DFT results

HSE predicts that intermetallic SrZn2 [Imma, no. 74] (r²SCAN meta-GGA geometry, axes labelled b, c, a from longest to shortest) has a ⟨vF⟩ of 6.40 ×10⁵ m/s.

GGA-PBEsol predicts that high-temperature LaIr2Si2 (structure optimized with r2SCAN) has a ⟨vF⟩ of 4.45 ×10⁵ m/s.